First-principles data

HfNb3N4 in Imm2, orthorhombic; PBE; density of states within about 0.2 eV of the Fermi level 0.347 states/eV per atom
L11 NiCu, at 3 GPa; PBEsol (remark: doubtful); density of states within about 0.2 eV of the Fermi level 0.838 states/eV per atom
Cu2MgHfSe4 in P-3m1, trigonal; PBE; density of states within about 0.2 eV of the Fermi level 0.454 states/eV per atom
ZrWSe5 in I4mm, tetragonal, at 3 GPa; GFN1-xTB (tight binding); density of states within about 0.2 eV of the Fermi level 0.411 states/eV per atom
TaP in P-6m2; PBEsol; density of states within about 0.2 eV of the Fermi level 0.147 states/eV per atom; shear modulus (Hill average) 134.0 GPa; Young's modulus (Hill average) 333.2 GPa; elastic constant C11 310.1 GPa; elastic constant C12 125.0 GPa; elastic constant C13 170.1 GPa
Hf2ZrNb2N5 in R3m; PBE; density of states within about 0.2 eV of the Fermi level 0.335 states/eV per atom
rock-salt SnAs; PBE; density of states within about 0.2 eV of the Fermi level 0.330 states/eV per atom; mean Fermi velocity 14.46 10⁵ m/s; shear modulus (Hill average) 34.15 GPa; Young's modulus (Hill average) 86.99 GPa; elastic constant C11 141.0 GPa; elastic constant C12 25.49 GPa
In2PSb in R-3m, rhombohedral; PBE; density of states within about 0.2 eV of the Fermi level 0.489 states/eV per atom; mean Fermi velocity 7.844 10⁵ m/s